{"compound": "unimolecular gas-phase decomposition of V(OH)3 to V(OH)2 + OH", "method": "r²SCAN-D4//ωB97X-D3(BJ)", "remark": "not checked against measurements", "bond dissociation energy at 0 K [eV]": 4.05}
{"compound": "initially bare rutile SnO2(110), after replacing 2.3 O per nm² by 2 Cl each", "system": "reaction O(surface) + 2 HCl(g) → 2 Cl(surface) + H2O(g), 1.29 nm² cell", "method": "r²SCAN+rVV10", "remark": "not checked against measurements; sensitive to the slab's thickness", "mean reaction energy (from zero up to this coverage) [eV]": -2.29, "mean reaction energy (from 1.6 per nm² up to this coverage) [eV]": -2.15}